compound & symmetry & functional & result \\
\hline
H₃F₆N & #1 & the Bethe-Salpeter equation for an X-ray absorption spectrum (on r²SCAN's bands) & σ_abs at the first N K-edge XAS peak (BSE) 24.625 Mb \\
NbCaO₂F₃ & #9 & r²SCAN & crystallographic density Dx 3.52 g/cm3; atomisation energy per atom 5.96 eV/atom \\
NO₂BrF₄ & #12 & r²SCAN+D4 & ΔEf -0.7 eV/atom \\
LaNiO3 & R-3c & r²SCAN & largest atom-resolved magnetic moment 0.98 μB; Js 0.21 T; unsigned degree of spin polarisation at EF 100 %; ferromagnetic stabilization energy relative to the lowest competing magnetic order 13 meV per magnetic atom \\